Computed values

PET-MAD-S 1.6 (machine-learned potential) run on ordered HfSi0.5Ge0.5 in Pmn2_1, No. 31 finished: G_H = 74.37 GPa, VRH Young's modulus = 188.7 GPa, maximum zone-centre phonon frequency ω_max of the modelled cell = 342.8 cm-1, energy of mixing ΔE_mix (reference states: HfGe and HfSi, both in space group Pnma) = 12.71 meV per atom, Poisson's ratio ν_H in the Hill approximation = 0.269, longitudinal wave velocity of the polycrystalline aggregate = 4.650 km s⁻¹
GGA-PBEsol run on Rb2SrCd2S4 in C2/m, No. 12, +1% biaxial strain in the (001) plane finished: lowest zone-center optical phonon frequency (negative if imaginary) = 44.28 cm-1, ε_∞ (isotropic average) = 4.557, n_avg (long-wavelength limit, mean over directions) = 2.135
MS0 run on K6OTe2 in Fm-3m, No. 225 finished: cell volume per atom = 34.5 Å³/atom
r²SCAN run on ordered Sn0.375Ge0.375Si0.25 in Pmm2, No. 25 finished: formation energy per atom = 0.11 eV/atom